DFT results

| crystal | case | method | remark | electron barrier (interface that the polarization points away from) [eV] | electron barrier (interface that the polarization points toward) [eV] | hole barrier (interface that the polarization points away from) [eV] | hole barrier (interface that the polarization points toward) [eV] |
|---|---|---|---|---|---|---|---|
| TiN/Al0.67Sc0.33N/TiN stack in short circuit ((0001)-oriented wurtzite film, Ti-terminated (111) electrodes) | d = 8 cation planes, chain-ordered alloy, rock-salt TiN strained to the film, ideal abrupt interfaces, one domain, Ta for the metal of the first electrode plane at the top interface, polarized toward the top interface | PBEsol with a finer k-mesh on r2SCAN+rVV10 geometries | the same calculation in HSE06 missed its lab check; the electrode is strained by up to 5.6% | 0.49 | 1.34 | 2.39 | 1.54 |
| ferroelectric Pca2_1 Hf0.5Zr0.5O2(111) film sandwiched between Ru(0001) electrodes under short-circuit conditions | 6 cation planes thick, ordered alloy, hcp Ru strained to fit the film, abrupt single-domain model, polarization counted from cubic fluorite, with Zr in place of all the outermost cations at its top interface, polarized toward the top interface | r2SCAN+rVV10 | the same calculation in HSE06 missed its lab check | 1.83 | 2.10 | 2.75 | 2.48 |
| wurtzite Al0.67Sc0.33N(0001) capacitor with short-circuited Mo(110) electrodes | 8 cation planes thick, ordered alloy with zigzag chains of the rarer cation, bcc Mo strained to fit the film, single domain, with Ti in place of the metal of the electrode's first plane at its top interface, polarized toward the top interface | PBEsol with a finer k-mesh on r2SCAN+rVV10 geometries | the same calculation in HSE06 missed its lab check; an interface reacted | 0.83 | 0.65 | 1.98 | 2.16 |
| ferroelectric Pca2_1 Hf0.5Zr0.5O2(001) film sandwiched between Pd(111) electrodes under short-circuit conditions | 8 cation layers, ordered cation arrangement, fcc palladium pseudomorphic to the film, single ferroelectric domain, abrupt junctions, P relative to centrosymmetric cubic fluorite | PBEsol on r2SCAN+rVV10 geometries | the same calculation in HSE06 missed its lab check; the electrode is strained by up to 5.4% | 2.06 | 2.69 | 1.98 | 1.35 |
| a shorted capacitor of polar (Pca21) HfO2 (001) between W(110) electrodes | 8 cation planes thick, bcc W strained to fit the film, abrupt single-domain model, polarization counted from cubic fluorite, with 1 O added for each outermost cation at its top interface, polarized toward the top interface | TASK on r2SCAN+rVV10 geometries | the same calculation in HSE06 missed its lab check | 2.22 | 2.25 | 3.59 | 3.56 |
| a shorted capacitor of polar (Pca21) ZrO2 (001) between Mo(110) electrodes | 8 cation planes thick, bcc Mo strained to fit the film, abrupt single-domain model, polarization counted from cubic fluorite, with 1 O added for each outermost cation at its top interface, polarized toward the top interface | RPBE on r2SCAN+rVV10 geometries | the same calculation in HSE06 missed its lab check | 1.21 | 1.25 | 2.73 | 2.70 |
| CoSi2(001)/Pca2_1-Hf0.5Zr0.5O2(001)/CoSi2(001) junction in short circuit with Si termination of both electrodes | 8 cation planes thick, ordered alloy, fluorite-type CoSi2 strained to fit the film, abrupt single-domain model, polarization counted from cubic fluorite, with 1/2 O removed for each outermost cation at its top interface, polarized toward the top interface | LDA on r2SCAN+rVV10 geometries | the same calculation in HSE06 missed its lab check; the electrode is strained by up to 5.1% | 1.18 | 1.06 | 2.79 | 2.91 |
| shorted metal/Al0.86B0.14N/metal structure ((0001)-oriented wurtzite film, Ti(0001) electrodes) | single-domain film of 8 cation layers, zigzag-chain ordering of the minority cation, hcp Ti coherently strained to the film | PBEsol with a finer k-mesh on r2SCAN+rVV10 geometries | the same calculation in HSE06 missed its lab check; an electrode reconstructed; an interface reacted | 1.27 | 1.29 | 2.78 | 2.76 |
| (001)-oriented polar orthorhombic ZrO2 (space group Pca2_1) between short-circuited titanium-terminated TiB2(0001) electrodes | monodomain ferroelectric 8 cation layers thick, AlB2-phase TiB2 strained to be commensurate with it, sharp interfaces, zero of polarization at cubic fluorite | spin-polarized r2SCAN+rVV10 on geometries relaxed without spin | the same calculation in HSE06 missed its lab check; the film became distorted at an interface | 0.76 | 0.44 | 3.65 | 3.97 |
| (001)-oriented polar orthorhombic Hf0.5Zr0.5O2 (space group Pca2_1) between short-circuited oxygen-terminated RuO2(100) electrodes | 8 cation planes thick, ordered alloy, rutile RuO2 strained to fit the film, abrupt single-domain model, polarization counted from cubic fluorite, with 1 O removed for each outermost cation at its top interface, polarized away from the top interface | RPBE on r2SCAN+rVV10 geometries | the same calculation in HSE06 missed its lab check; an electrode reconstructed; sensitive to spin | 1.98 | 1.59 | 2.17 | 2.55 |
| ferroelectric Pca2_1 ZrO2(001) film sandwiched between W(110) electrodes under short-circuit conditions | 8 cation planes thick, bcc W strained to fit the film, abrupt single-domain model, polarization counted from cubic fluorite, with 1/2 O added for each outermost cation at its top interface, polarized away from the top interface | r2SCAN+rVV10 | the same calculation in HSE06 missed its lab check | 1.52 | 1.92 | 2.89 | 2.49 |
| TiN(001)/P4mm-PbZr0.5Ti0.5O3(001)/TiN(001) capacitor under short-circuit boundary conditions | 16 cation planes thick, ending in (Zr,Ti)O2 below and PbO above, ordered alloy, rock-salt TiN strained to fit the film, abrupt single-domain model, polarized away from the top interface | PBEsol with a finer k-mesh on r2SCAN+rVV10 geometries | the same calculation in HSE06 missed its lab check; the electrode is strained by up to 5.5%; sensitive to spin; carriers spilled into the film in r2SCAN+rVV10, so barriers and fields reflect a pinned band edge, not the interface; electrons in the film probably pin an interface's barrier | 0.13 | -0.23 | 2.26 | 2.62 |
| a shorted capacitor of polar (Pca21) Hf0.5Zr0.5O2 (001) between Ta-ended TaN(111) electrodes | 8 cation planes thick, ordered alloy, rock-salt TaN strained to fit the film, abrupt single-domain model, polarization counted from cubic fluorite, with 1/2 O removed and 1/2 N added for each outermost cation at its top interface, polarized toward the top interface | TASK on r2SCAN+rVV10 geometries | the same calculation in HSE06 missed its lab check; an electrode reconstructed; a band edge is near the Fermi level in r2SCAN+rVV10, so carriers may spill into the film; electrons in the film probably pin an interface's barrier | 1.20 | 0.16 | 4.12 | 5.17 |
| (001)-oriented polar orthorhombic HfO2 (space group Pca2_1) between short-circuited titanium-terminated TiN(111) electrodes | 8 cation planes thick, rock-salt TiN strained to fit the film, abrupt single-domain model, polarization counted from cubic fluorite, with 1/2 O added and 1/2 H added for each outermost cation at its top interface, polarized away from the top interface | r2SCAN+rVV10 | the same calculation in HSE06 missed its lab check | 1.10 | 1.26 | 3.87 | 3.72 |
| VN/GaN/VN stack in short circuit ((0001)-oriented wurtzite film, N-terminated (111) electrodes) | 8-cation-layer monodomain film, abrupt interfaces, NaCl-type VN strained to match | HSE06 band edges on the r2SCAN+rVV10 line-up | this method missed its lab check; an electrode reconstructed; sensitive to spin; in GaN, electron barriers came out too high and hole barriers too low | 1.18 | 1.51 | 2.08 | 1.75 |
| wurtzite AlN(0001) capacitor with short-circuited Pt(111) electrodes | 8 cation planes thick, fcc Pt strained to fit the film, single domain, with 1/3 O added for each outermost cation at its top interface, polarized away from the top interface | LDA on r2SCAN+rVV10 geometries | the same calculation in HSE06 missed its lab check; an electrode reconstructed; an interface reacted | 2.93 | 3.04 | 1.39 | 1.28 |